Simulation summary

formula & system & functional & remark & ¹⁷O quadrupolar coupling constant C_Q [MHz] & EFG asymmetry parameter η \\
\hline
amorphous InGaZnO4 (cooled at 3 K/ps) & O atom (bonded to 1 In, 1 Ga and 2 Zn; 2.82 Å from the defect) (the lower in coupling of 2 such) at an O vacancy holding one H (charge -1; as H on metal; the missing O was bonded to 1 In, 1 Ga and 2 Zn; nearest metals Ga at 1.2 Å, Ga at 1.7 Å, Ga at 2.8 Å, Zn at 3.0 Å and In at 3.3 Å) & r²SCAN & such values missed their lab check; a learned potential made the glass; it may ionize in a larger cell; metals trap two of the electrons, and in HSE06 such forms are almost never as stable as charge +1; the sign means little, as η is near 1 & -1.35 & 1 \\